Calculated properties

ωB97M-V//ωB97X-D3(BJ) predicts that the gas-phase dissociation Zr(OMe)4(SMe2)⁺ → Zr(OMe)4⁺ + Me2S (remark: not checked against measurements) has a dissociation energy D_0 of 1.51 eV. ωB97M-V//ωB97X-D3(BJ) gives the gas-phase dissociation VO(OEt)3⁺ → VO(OEt)2⁺ + OEt (remark: not checked against measurements; a structure keeps a stray imaginary mode) a dissociation energy D_0 of 2.29 eV. ωB97M-V//ωB97X-D3(BJ) predicts that the gas-phase dissociation NbO(OH)(OiPr)2⁻ → Nb(OH)(OiPr)2 + O⁻ (remark: not checked against measurements; a ground state's spin is unsure) has a dissociation energy D_0 of 6.17 eV. ωB97M-V//ωB97X-D3(BJ) predicts that the gas-phase dissociation TiCl3(Me-amd)⁺ → TiCl2(Me-amd)⁺ + Cl (Me-amd: N,N'-dimethylacetamidinato) (remark: not checked against measurements) has a dissociation energy D_0 of 1.99 eV.